Compound, Space group, System, Method, Remark, Result
Fe2Mo, "P63/mmc, #194", +0.75% biaxial strain parallel to (11-20), vdW-DF2, doubtful, net magnetic moment μ 0.41 μ_B/atom
KAg2AuS2, "C2/c, #15", -, r²SCAN, -, formation energy -0.51 eV/atom